Sr3VPO8 (space group R3m), at 10 GPa
functional: PBEsol
volume: 12 Å³ per atom

CaMnBr4Cl2 (space group C2)
functional: DD-r2SCANH
net magnetic moment: 0.4 μB per atom

TaMo2S5Se (space group No. 156)
functional: r2SCAN+SOC
density of states within about 0.2 eV of the Fermi level: 0.261 states/eV per atom

NiGaAl (space group No. 216)
functional: PBEsol
remark: without LO-TO splitting
highest zone-center phonon frequency: 290 cm⁻¹

B2 PdIn
functional: MACE-MPA-0 (machine-learned potential)
volume: 18 Å³ per atom

Mo4AuC2As (space group No. 187)
functional: optB88-vdW
density of states within about 0.2 eV of the Fermi level: 0.627 states/eV per atom

La2Pt4ZnAg3 (space group No. 21)
functional: HSE06
formation energy: -0.7 eV per atom

GaSF (space group No. 160), at a pressure of 8 GPa
functional: HSE06+D3
volume: 17 Å³ per atom

MgAl2GeN4 (space group No. 121)
functional: AM05
mean electron effective mass: 0.31 electron masses

stannite CuMn2InSe4
functional: B3LYP
volume: 26 Å³ per atom

CdPb5Se6 (space group No. 12)
functional: PBEsol
formation energy: -0.5 eV per atom

CdZn3SeTe3 (space group No. 38)
functional: HSE06
calculated smallest direct gap: 1.193 eV